Calculated properties

r²SCAN+rVV10 gives the reaction C4H10N* + H2 → BuNH2 + H* at a full inhibitor layer of butylamine (bound by BuNH2 → C4H10N* + ½ H2; 5.6 per nm²) on pristine (100) surface of TiN (1.78 nm² cell) a dTS(H–N) of the bond formed in the reaction of 1.57 Å, a H-H distance at the transition state, for a bond that the reaction breaks of 0.87 Å and a lower bound for the imaginary normal-mode frequency of the first-order saddle point of 490 cm⁻¹.
r²SCAN+rVV10 gives the reaction Ru(EtCp)2 → C14H17Ru* + H* (by C-H scission; Ru(EtCp)2 = bis(ethylcyclopentadienyl)ruthenium) at a full inhibitor layer of (dimethylamino)dimethyl(3,3,3-trifluoropropyl)silane (bound by SiMe2(C2H4CF3)(NMe2) → SiC7H15NF3* + ½ H2; 1.9 per nm²), less one molecule per cell, on bare Ru(0001) surface (1.57 nm² cell) (remark: an unconfirmed saddle) a C–H distance of the forming or breaking bond in the activated complex of 1.53 Å, a H–Ru distance of the forming or breaking bond in the activated complex of 1.74 Å and a C–Ru distance of the forming or breaking bond in the activated complex of 2.11 Å.
transition-state theory on r²SCAN+rVV10 predicts that the reaction Ru(tmm)(CO)3 → C7H5O3Ru* + H* (by C-H scission; Ru(tmm)(CO)3 = tricarbonyl(trimethylenemethane)ruthenium) at a full inhibitor layer of acetylacetone (enol) (bound by Hacac → C5H7O2* + ½ H2; 2.7 per nm²) on bare W(110) surface (1.48 nm² cell, gas at 10 Pa) (remark: not checked against measurements; an unconfirmed saddle; the top may be a constrained point on the way into the layer; with estimated vibrations) has an Arrhenius activation energy at 250 °C, relative to the adsorbed state of 2.21 eV, a log10(ν / s⁻¹) of the reaction out of the adsorbed state at 250 °C of 10.3, a log10[k(250 °C)/s⁻¹] for the adsorbed precursor state reacting of -11.0, a lg(k_rev/s⁻¹), T = 250 °C of 5.6 and a lg of the reactive collision probability at the surface at 250 °C of -24.9.
r²SCAN+rVV10 predicts that H2O adsorbed on a full inhibitor layer of butylphosphonic acid (bound by BuPO3H2 → PC4H10O3* + H*; 3.8 per nm²) on bare TiSi2(001) in the C54 phase (1.57 nm² cell) (remark: includes a rearrangement of the surface; the slab has a lower form) has a change in the cell's dipole moment on adsorption (positive if its positive end points outward) of 0.19 e Å, a work function change upon adsorption of -0.22 eV, a ΔE_ZPE of adsorption of 0.13 eV and an entropy of adsorption in the harmonic approximation at 250 °C and 1 bar of -158 J/(mol K).
r²SCAN+rVV10 gives the reaction [C6H6N]* + ZrCl4 → Cl* + [C6H6N]ZrCl3 at a full inhibitor layer of aniline (bound by aniline + OH* → C6H6N* + H2O; 4.2 per nm²), less one molecule per cell, on amorphous HfO2 surface with an OH density of 6.7 nm⁻² (1.19 nm² cell) (remark: not checked against measurements; one patch of a glass that a learned potential made) an energy of the separated products relative to the separated reactants of 0.21 eV.
HSE06-D3(BJ)//r²SCAN+rVV10 predicts that tris(acetylacetonato)iridium adsorbed on a-Si3N4 with 4.3 NH2/nm² and 4.3 NH/nm² (2.33 nm² cell) (remark: not checked against measurements; one patch of a glass that a learned potential made; the slab has a lower form) has a molecular adsorption energy, E(surface + molecule) − E(surface) − E(molecule) of -1.24 eV.
r²SCAN+rVV10 predicts that the reaction Ru(tmm)(CO)3 → Ru(tmm)(CO)2* + CO* (with further changes of bonds; Ru(tmm)(CO)3 = tricarbonyl(trimethylenemethane)ruthenium) on bare Si-Co-Si-terminated CoSi2(111) surface (1.10 nm² cell) (remark: not checked against measurements; other bonds change too) has a reaction energy from the separated reactants to the adsorbed products of -3.14 eV.
r²SCAN+rVV10 gives the reaction O-[C4H12NSi]* + Ru(EtCp)2 → O-Ru(EtCp)* + [C4H12NSi]EtCp (Ru(EtCp)2 = bis(ethylcyclopentadienyl)ruthenium) at a full inhibitor layer of bis(dimethylamino)dimethylsilane (bound by SiMe2(NMe2)2 + H* → SiC4H12N* + C2H7N; 2.0 per nm²), less one molecule per cell, on amorphous MoO3 with 4.1 × 10¹⁴ OH/cm² (model of Mo native oxide) (1.46 nm² cell) (remark: not checked against measurements; from a constrained structure, not a true saddle; its electronic state is in doubt; one patch of a glass that a learned potential made; the adsorbed precursor is ionized, so this holds only at about one per cell) an energy barrier with respect to the adsorbed state of 3.46 eV.
optB88-vdW//r²SCAN+rVV10 gives the reaction MoO2Cl2 → MoOCl2* + O* on H-terminated Co(0001) with one H atom in every fcc hollow (0.84 nm² cell) (remark: not checked against measurements) a reaction energy from the separated reactants to the adsorbed products of 2.12 eV.
transition-state theory on r²SCAN+rVV10 predicts that the reaction Ru(CO)3(dmbd·H)* + H2 → RuH(CO)3* + dmbd·H2 on amorphous WO3 with 4.1 OH per nm² (a model of tungsten's native oxide), carrying the product of O-H* + Ru(dmbd)(CO)3 → O-Ru(CO)3(dmbd·H)* (1.46 nm² cell, gas at 10 Pa) (remark: not checked against measurements; a higher saddle may lie on the way; one patch of a glass that a learned potential made) has a base-10 logarithm of the per-site net rate in s⁻¹ at 150 °C, assuming no competing reactions of -9.0, a base-10 logarithm of the per-site net rate in s⁻¹ at 250 °C, assuming no competing reactions of -6.5, a base-10 logarithm of the per-site net rate in s⁻¹ at 350 °C, assuming no competing reactions of -4.8 and a base-10 logarithm of the per-site net rate in s⁻¹ at 450 °C, assuming no competing reactions of -3.6.
transition-state theory on HSE06-D3(BJ)//r²SCAN+rVV10 gives the reaction [C2H3O2]* + MoF6 → F* + [C2H3O2]MoF5* at a full inhibitor layer of acetic acid (bound by AcOH + OH* → C2H3O2* + H2O; 5.4 per nm²) on amorphous Al2O3 surface with an OH density of 7.2 nm⁻² (1.11 nm² cell, gas at 10 Pa) (remark: not checked against measurements; from a constrained structure, not a true saddle; one patch of a glass that a learned potential made; other bonds change too; the constraint may raise the top; the product can fall back, so it assumes a further step that takes 1 s; the reference layer relaxed to a lower form; the slab has a lower form; with estimated vibrations) a base-10 logarithm of the per-site net rate in s⁻¹ at 250 °C, assuming no competing reactions of -27.0, a base-10 logarithm of the per-site net rate in s⁻¹ at 400 °C, assuming no competing reactions of -24.1 and a base-10 logarithm of the per-site net rate in s⁻¹ at 550 °C, assuming no competing reactions of -22.2.
transition-state theory on r²SCAN+rVV10 predicts that hydridodimethylaluminium adsorbed on a full inhibitor layer of (dimethylamino)trimethylsilane (bound by SiMe3(NMe2) + H* → SiC3H9* + C2H7N; 0.7 per nm²) on methyl-terminated amorphous SiO2 with residual OH (2.8 Si-CH3 and 1.4 OH per nm²), a model of SiOCH (1.45 nm² cell, gas at 10 Pa) (remark: not checked against measurements; one patch of a glass that a learned potential made; the slab may have a lower form; with estimated vibrations) has a log10(θ) at adsorption-desorption equilibrium for the intact molecule, 250 °C, reactions ignored of -6.4.
transition-state theory on optB88-vdW//r²SCAN+rVV10 gives the reaction Ru(acac)2(CO)2 → Ru(acac)(CO)2* + acac* (opening one of the surface's Si-Si bonds; Ru(acac)2(CO)2 = bis(acetylacetonato)dicarbonylruthenium) on Si(100)-(2×1), with one H on each dimer atom (2.36 nm² cell, gas at 10 Pa) (remark: r2SCAN+rVV10 missed its lab check on sticking probabilities; a higher saddle may lie on the way; a lower path may exist; the saddle may be that of another motion; with estimated vibrations) a log10[k(250 °C)/s⁻¹] for the adsorbed precursor state reacting of -2.0.
HSE06-D3(BJ)//r²SCAN+rVV10 predicts that the reaction O-[C3H9Si]* + Hf(NMe2)4 → O-Hf(NMe2)3* + [C3H9Si]NMe2 (Hf(NMe2)4 = tetrakis(dimethylamido)hafnium) at a full inhibitor layer of (dimethylamino)trimethylsilane (bound by SiMe3(NMe2) + H* → SiC3H9* + C2H7N; 3.3 per nm²), less one molecule per cell, on OH/H-terminated Si0.5Ge0.5(100) (Si-OH and Ge-H on every dimer, alternating from side to side along the row) (1.22 nm² cell) (remark: not checked against measurements; one random arrangement of the alloy) has a reaction energy from the separated reactants to the adsorbed products of 0.50 eV and an energy of the separated products relative to the separated reactants of -0.33 eV.
transition-state theory on optB88-vdW//r²SCAN+rVV10 gives the reaction [C4H9S]* + Hf(NMe2)4 → NMe2* + [C4H9S]Hf(NMe2)3 (Hf(NMe2)4 = tetrakis(dimethylamido)hafnium) at a full inhibitor layer of butanethiol (bound by BuSH + OH* → C4H9S* + H2O; 5.8 per nm²) on hydroxylated hexagonal La2O3(0001) slab with a surface OH concentration of 10.0 nm⁻² (1.20 nm² cell, gas at 10 Pa) (remark: not checked against measurements; from a constrained structure, not a true saddle; the final products' energy is unknown; the slab has a lower form; the surface has many forms, and lower ones may exist; with estimated vibrations) a base-10 logarithm of the per-site net rate in s⁻¹ at 150 °C, assuming no competing reactions of -117.4, a base-10 logarithm of the per-site net rate in s⁻¹ at 250 °C, assuming no competing reactions of -96.5 and a base-10 logarithm of the per-site net rate in s⁻¹ at 350 °C, assuming no competing reactions of -82.3.
optB88-vdW//r²SCAN+rVV10 predicts that the reaction MoO2Cl2 → MoOCl2* + O* on bare NiSi(010), in the setting Pnma, whose b is the shortest axis (1.13 nm² cell) (remark: r2SCAN+rVV10 missed its lab check on barriers; a structure isn't fully relaxed; includes a rearrangement of the surface; other bonds change too; the adsorbed molecule has a nearly broken bond; the slab has a lower form) has an energy barrier with respect to the adsorbed state of 1.45 eV.